rev-vdW-DF2 predicts that Ti(CH3NCH2)(N(CH3)2)3 adsorbed on Si/Ti-terminated C54-TiSi2(131) (axes a < b < c) has a minimum bond length from adsorbed-species titanium to surface silicon of 2.72 Å, a shortest bond from adsorbate Ti to surface Ti of 3.14 Å, a minimum bond length from adsorbed-species carbon to surface silicon of 2.00 Å, a minimum bond length from adsorbed-species carbon to surface titanium of 2.52 Å, a minimum bond length from adsorbed-species hydrogen to surface titanium of 2.04 Å and a minimum bond length from adsorbed-species nitrogen to surface silicon of 1.89 Å.